DFT results

Q: What does HSE06 give for VNi5(100) surface (Cmmm, No. 65) (5.2 Å film) (remark: doubtful: it includes the strain energy of another functional's geometry)?
A: The specific surface energy is 2.6 J m⁻².

Task: estimate the HSE06 result for Ta5RhPt4(101) surface (P4/mmm, No. 123) (11.1 Å film) (remark: doubtful: it includes the strain energy of another functional's geometry).
Answer: specific surface energy 3.0 J m⁻²